Calculated properties

As DB (backed by 2 Ga + 1 In) near the Al2O3/In0.5Ga0.5As(110) interface, 1.0-Å depth in In0.5Ga0.5As relative to interface 2, where the lower (110) face of In0.5Ga0.5As meets Al2O3 by hybrid DFT (HSE06) (remark: one site in one model; one charge is only metastable; this method failed its lab check on Si and SiC) → vertical level above valence band of In0.5Ga0.5As (charge 0 to -1) 0.39 eV, relaxation energy after the vertical transition (charge 0 to -1) 0.51 eV, mass-weighted displacement ΔQ between the charge states (0/-1) 4.6 amu^½ Å